NaMo₃N₄ [P3̄m1] was studied in r²SCAN, where its elastic shear modulus equals 144 GPa and its tensile modulus equals 360 GPa.
Mg₄TiTaN₆ [C2] was studied in r²SCAN, where its net magnetization equals 0.00 μB per atom.
Within r²SCAN, CdSc₄Hf(AsO₄)₆ [Imm2] is found to have a crystallographic density D_x of 5.12 g/cc, an energy relative to competing phases of 16 meV/atom and an E_coh of 5.33 eV per atom.
the (1 0 1̄) vanadium(III) sulfide surface [P2₁/m] was studied in r²SCAN, where its ionization potential (IP) equals 5.41 eV.